DFT results

PBEsol at r2SCAN's lattice predicts that B at a substitutional site paired with a Na interstitial in diamond cubic Si (charge 0, C3v symmetry, local vibrational mode: the highest of 2) has a harmonic mode frequency ω (64-site supercell, Brillouin zone sampled at one point) of 681 cm-1.
r2SCAN+rVV10 predicts that a loss peak (mostly the O-H stretch of OH bonded to Si; the lower in wavenumber of 2 such) in the infrared difference spectrum (after less before, reacting groups only, field normal to the surface, 20 cm-1 line width) of the step O-H* + SiMe3Cl → O-SiMe2Cl* + CH4 on a-SiO₂ terminated by OH at an areal density of 4.1 nm⁻² (simulation cell of 1.5 nm²) (remark: such values missed their lab check in r2SCAN+rVV10; one small patch, and a learned potential made the glass; the product may have lower forms) has a wave number (harmonic) of 3832 cm-1.